Q: What does r2SCAN+D3(BJ) give for C6HF2N3O6 in C2 (pressure: 1.5 GPa) (remark: doubtful)?
A: The direction-averaged hole mass mh (harmonic mean) is 3.005 mₑ.

Task: estimate the mBEEF result for CsGeO6Cl in P312 (uniaxially strained by +1.6% along [11-20], zero transverse strain) (remark: doubtful).
Answer: direction-averaged hole mass mh (harmonic mean) 7.013 mₑ

Task: estimate the PBEsol result for Cs2LiFeCl6 in Fm-3m (remark: not the ground state; doubtful).
Answer: direction-averaged hole mass mh (harmonic mean) 1.068 mₑ

Task: estimate the mTASK result for CaCO3 in Pmmn (using the SrCO3 cell parameters) (remark: doubtful).
Answer: direction-averaged hole mass mh (harmonic mean) 2.045 mₑ

Q: What does rev-vdW-DF2 give for SnO in Pmn21 (+6.75% shear, axes [100] and [001])?
A: The direction-averaged hole mass mh (harmonic mean) is 0.882 mₑ, the total energy per atom referenced to zero strain is 6.378 meV/atom and the shear stress is 1.570 GPa.

Q: What does WC give for Al2SnTe in I-42d (on the lattice of Al2SnSe)?
A: The direction-averaged hole mass mh (harmonic mean) is 0.313 mₑ.

Q: What does GLLB-SC give for a two-dimensional (2D) nanosheet of GaInSSe (+1.5% in-plane biaxial strain)?
A: The direction-averaged hole mass mh (harmonic mean) is 0.650 mₑ.

Q: What does PBEsol give for B7N2P2As3 in Cm?
A: The direction-averaged hole mass mh (harmonic mean) is 0.300 mₑ.

Task: estimate the EV93 result for Y2Sr2O2S3 in C2/m (remark: doubtful).
Answer: direction-averaged hole mass mh (harmonic mean) 0.887 mₑ

Q: What does vdW-DF-C09 give for TlRhNbLi in F-43m?
A: The direction-averaged hole mass mh (harmonic mean) is 0.302 mₑ, the isotropic shear modulus μ (Hill approximation) is 52.80 GPa, the E_Hill is 141.2 GPa, the elastic constant C11 is 196.1 GPa and the elastic constant C12 is 118.8 GPa.

Q: What does r²SCAN give for CrO in P42/mmc (ε_biax = -2.4% in the (001) plane, all other strains zero) (remark: doubtful)?
A: The direction-averaged hole mass mh (harmonic mean) is 3.447 mₑ.

Q: What does r²SCAN give for KNbO3 in P4mm (+3.6% shear strain between [110] and [001]) (remark: doubtful)?
A: The direction-averaged hole mass mh (harmonic mean) is 1.503 mₑ.